Simulation summary

- carbon [#227], S substitutional (SC), charge +1, spin 1/2, about C3v symmetry, nucleus: C with 4 C at 1.53 to 1.56 Å, 2.45 Å from the atom with the most spin, mean of 3 alike: DFT-HSE06 smallest-magnitude principal value of the ¹³C hyperfine tensor 38.0 MHz, A(¹³C) principal value (second largest in magnitude) 38.3 MHz, ¹³C hyperfine tensor eigenvalue with the largest absolute value 41.6 MHz, core-polarization correction to the ¹³C Fermi-contact hyperfine coupling 0.77 MHz
- 3C-silicon carbide [#216], Ir at the Si position (IrSi), 3C polytype, charge 0, spin 1/2, about Cs symmetry, nucleus: C with 4 Si at 1.88 to 1.89 Å, 4.77 Å from the atom with the most spin, mean of 2 alike, the highest in isotropic coupling's size of 4 such: DFT-HSE06 (remark: probably depends on the cell's size) smallest-magnitude principal value of the ¹³C hyperfine tensor 14.6 MHz, A(¹³C) principal value (second largest in magnitude) 14.7 MHz, ¹³C hyperfine tensor eigenvalue with the largest absolute value 17.3 MHz, core-polarization correction to the ¹³C Fermi-contact hyperfine coupling -0.49 MHz